First-principles data

Calculations on a Si atom (in C4H11NSi; bonded to 2 H and N, and to 3 Mo of the surface) of reacted SiH3(NEt2) (split into C4H11NSi (on Mo) and 2 × H (on Mo)) on adsorbate-free Mo (110) facet (coverage = 0.89/nm2) with PBEsol ΔSCF on r²SCAN+rVV10 geometries (remark: not checked against measurements; other products may be lower) yield a core-level Si 2p3/2 binding-energy shift (relative to Si bonded to 3 H and N in gaseous SiH3(NEt2), after adding the adsorbate-free surface's work function) of -1.64 eV.